ErBi2O4Br (P4/mmm), electrons by r2SCAN + spin-orbit coupling → maximum PF/τ at 300 K 2.3 ×10¹⁰ W/(m K² s), maximum PF/τ at 600 K 6.4 ×10¹⁰ W/(m K² s), maximum PF/τ at 900 K 11 ×10¹⁰ W/(m K² s)
monoclinic BeSnAsP (#9), positive charge carriers (holes) by r2SCAN + spin-orbit coupling (remark: The undoped crystal's own electrons and holes change the coefficient by 10 μV/K or more up to 10¹⁸ per cm³ at 900 K, and the second set's often at heavier doping and lower temperature too. Those values hang on the gap, and on giving electrons and holes the same relaxation time. r2SCAN usually makes a gap too narrow. HSE06 gives these bands a gap of 1.34 eV) → maximum PF/τ at 300 K 7.5 ×10¹⁰ W/(m K² s), maximum PF/τ at 600 K 28 ×10¹⁰ W/(m K² s), maximum PF/τ at 900 K 56 ×10¹⁰ W/(m K² s)
cubic Ba₄O₃ (#215), positive charge carriers (holes) by r2SCAN + spin-orbit coupling (remark: The undoped crystal's own electrons and holes change the coefficient by 10 μV/K or more up to 10¹⁸ per cm³ at 300 K, up to 10¹⁹ at 600 K and up to 10²⁰ at 900 K, and the second set's often at heavier doping and lower temperature too. Those values, of which some even have their sign reversed, hang on the gap, and on giving electrons and holes the same relaxation time. r2SCAN usually makes a gap too narrow. HSE06 gives these bands a gap of 0.46 eV) → maximum PF/τ at 300 K 16 ×10¹⁰ W/(m K² s), maximum PF/τ at 600 K 42 ×10¹⁰ W/(m K² s), maximum PF/τ at 900 K 58 ×10¹⁰ W/(m K² s)
scheelite-type CaWO₄, conduction electrons by HSE06 + spin-orbit coupling → maximum PF/τ at 300 K 7.8 ×10¹⁰ W/(m K² s), maximum PF/τ at 600 K 16 ×10¹⁰ W/(m K² s), maximum PF/τ at 900 K 19 ×10¹⁰ W/(m K² s)